According to PW6B95-D3(BJ) on a saddle from the learned potential OrbMol-v2, MoO<sub>2</sub>F<sub>2</sub> + CH<sub>4</sub> → Mo(CH<sub>3</sub>O)(OH)F<sub>2</sub> (addition, gas phase) (remark: not checked against measurements; DFT didn't confirm this saddle) has a relative electronic energy ΔE of the singlet TS (separated reactants as zero) of 315.8 kJ mol⁻¹.